Compound	Symmetry	Theory	Result
cubic CuV₂Te₄	Fd3̄m	r2SCAN+rVV10	states at the Fermi level per eV per atom of its element (Cu 3d) 0.19; states at the Fermi level per eV per atom of its element (V 3d) 0.94; states at the Fermi level per eV per atom of its element (Te 5s) 0.007; states at the Fermi level per eV per atom of its element (Te 5p) 0.34
orthorhombic Ti₃Ta₂B₆	Cmmm	r²SCAN	states at the Fermi level per eV per atom of its element (Ti 3d) 0.63; states at the Fermi level per eV per atom of its element (Ta 5d) 0.46; states at the Fermi level per eV per atom of its element (B 2p) 0.065
B2 YAu	-	r²SCAN	states at the Fermi level per eV per atom of its element (Y 4d) 0.63; states at the Fermi level per eV per atom of its element (Au 5d) 0.076
Zr5Ru6Sb	Immm	r²SCAN	states at the Fermi level per eV per atom of its element (Zr 4d) 0.28; states at the Fermi level per eV per atom of its element (Ru 4d) 0.58; states at the Fermi level per eV per atom of its element (Sb 5s) 0.013; states at the Fermi level per eV per atom of its element (Sb 5p) 0.13
cubic Y₄Pd₁₂Ga	Im3̄m	r²SCAN	states at the Fermi level per eV per atom of its element (Y 4d) 0.13; states at the Fermi level per eV per atom of its element (Pd 4d) 0.047; states at the Fermi level per eV per atom of its element (Ga 4s) 0.036; states at the Fermi level per eV per atom of its element (Ga 4p) 0.28
tetragonal SrY₂Zn₃	P4/mmm	r²SCAN	states at the Fermi level per eV per atom of its element (Sr 4d) 0.63; states at the Fermi level per eV per atom of its element (Y 4d) 1.15; states at the Fermi level per eV per atom of its element (Zn 3d) 0.013
orthorhombic MnPd₂	Pnma	r²SCAN	states at the Fermi level per eV per atom of its element (Mn 3d) 0.080; states at the Fermi level per eV per atom of its element (Pd 4d) 0.14
monoclinic Ag₅SF₂	Cm	r²SCAN	states at the Fermi level per eV per atom of its element (Ag 4d) 0.044; states at the Fermi level per eV per atom of its element (S 3p) 0.46; states at the Fermi level per eV per atom of its element (F 2p) 0.026
orthorhombic Y₃WB₇	Cmcm	r²SCAN	states at the Fermi level per eV per atom of its element (Y 4d) 0.19; states at the Fermi level per eV per atom of its element (W 5d) 0.32; states at the Fermi level per eV per atom of its element (B 2p) 0.051
tetragonal LaNiRhSbP	P4/nmm	r²SCAN	states at the Fermi level per eV per atom of its element (P 3p) 0.18
Ti2RhIr	Cmcm	r²SCAN	states at the Fermi level per eV per atom of its element (Ti 3d) 0.50; states at the Fermi level per eV per atom of its element (Rh 4d) 0.30; states at the Fermi level per eV per atom of its element (Ir 5d) 0.12
CaBi	P63/mmc	r2SCAN+rVV10	states at the Fermi level per eV per atom of its element (Ca 3d) 0.13; states at the Fermi level per eV per atom of its element (Bi 6s) 0.014; states at the Fermi level per eV per atom of its element (Bi 6p) 0.36